Simulation summary

LaAgCdP2 (space group P3m1) was studied in DFT (r2SCAN), where its electron effective mass equals 0.42 electron masses. CuBC4N4 (space group P-43m, cubic) (+1.2% (111) biaxial strain) was studied in r²SCAN+D3(BJ) (remark: without LO-TO splitting), where its highest zone-center phonon equals 2318 cm⁻¹. TlKS (space group P3m1, trigonal) was studied in PET-OMat-S (machine-learned potential), where its shear modulus (Hill average) equals 6.12 GPa, its Young's modulus (Hill average) equals 15.64 GPa, its elastic constant C11 equals 21.86 GPa, its elastic constant C12 equals 7.92 GPa, its elastic constant C13 equals 6.80 GPa and its elastic constant C33 equals 19.61 GPa. ordered Hg0.4Zn0.6Se0.8Te0.2 (space group R3m, rhombohedral) (+1% (0001) biaxial strain) was studied in hybrid DFT (HSE06), where its calculated band gap equals 0.7 eV. Ta6CN5 (space group P-6m2, hexagonal) was studied in DFT (r2SCAN), where its density equals 14.86 g/cm³, its mean distance to the nearest neighbour equals 2.218 Å, its lattice constant a equals 2.954 Å, its lattice constant c equals 17.27 Å and its mean distance from the Ta site to its 6 nearest neighbours equals 2.232 Å. Within r²SCAN+D3(BJ)-ATM, ordered In0.5Ga0.5As0.75Sb0.25 (space group P3m1, trigonal) (under an applied pressure of 0.5 GPa) is found to have a volume of 27 Å³ per atom. Within HSE06+BSE, beta-BeO ([110] axis strained by +2%, remaining dimensions unchanged) is found to have a binding energy of the lowest direct exciton of 0.719 eV, an energy of the lowest bright exciton of 8.333 eV and a refractive index at 589 nm with excitons of 1.756. In the lab, unstrained BeO (P63mc) shows a refractive index of 1.71 (average index). In the lab, unstrained BeO (wurtzite, P63mc) shows an exciton binding energy of 175 meV. Within rev-vdW-DF2, BeS (space group P-3m1, trigonal) is found to have a volume of 16 Å³ per atom.